{"compound": "(100)-oriented Si2CGe surface", "space_group": "Pmn21", "system": "8.6 Å slab", "method": "DFT-LDA", "remark": "doubtful: it includes the strain energy of another functional's geometry", "surface energy [J/m²]": 1.30}
{"compound": "LiI", "system": "(110) film, about 11 Å thick", "method": "GGA-PBE", "electron affinity [eV]": 2.18}
{"compound": "InGaO2", "space_group": "R3m", "system": "sheet, 2-layer-thick film", "method": "PBE+D3(BJ)", "remark": "doubtful", "electron affinity [eV]": 5.46}
{"compound": "GaAlN2", "space_group": "R-3m", "system": "(11-20) surface, 8.8 Å film", "method": "GGA-PBEsol", "ionization potential [eV]": 4.72}
{"compound": "PtAgCu3", "space_group": "R3m", "method": "GGA-PBE", "volume [Å³ per atom]": 14.0}
{"compound": "Cd2GeSiO6", "space_group": "P21/c", "method": "mBJ", "mean electron effective mass [electron masses]": 0.33}
{"compound": "Pt2Se3Te", "space_group": "P3m1", "system": "sheet, 2-layer-thick film", "method": "GGA-PBE", "remark": "doubtful", "work function [eV]": 5.07}
{"compound": "(0001)-oriented corundum-type indium(III) sulfide surface", "system": "6.0 Å slab", "method": "HSE06@PBE", "electron affinity [eV]": 4.42}
{"compound": "Sr2TiFeO6", "space_group": "Fm-3m", "method": "GGA-PBEsol", "density of states within about 0.4 eV of the Fermi level [states/eV per atom]": 0.297, "spin polarisation near the Fermi level [%]": -92.73, "largest spin moment on one atom [μB]": 1.527}
{"compound": "Sc3In2N5", "space_group": "C2/m", "method": "GGA-PBEsol", "lattice constant a [Å]": 10.63, "lattice constant b [Å]": 3.216, "lattice constant c [Å]": 7.820}
{"compound": "(010)-oriented In3Ga2As5 surface", "space_group": "Cm", "system": "4.2 Å slab", "method": "PBE+D3(BJ)", "ionization potential [eV]": 5.04}
{"compound": "CoNiAsSb", "space_group": "P3m1", "method": "GGA-PBEsol", "formation energy [eV per atom]": -0.23}